First-principles data

Compound & Case & Theory & Remark & (+2/+1) charge transition level above the a-InGa₃Zn₂O₈ VBM [eV] \\
\hline
substitutional N on an O site near the amorphous Al₂O₃/amorphous InGa₃Zn₂O₈ interface & a-InGa₃Zn₂O₈ side, 1.1 Å from interface 1, local coordination 2 Ga + 1 In & HISS & one site in one model; a metastable level in HSE06; the glass itself may hold the carrier; includes a wider rearrangement of the stack; not converged with the cell's size; the same calculation in HSE06 missed its lab check & 3.10 \\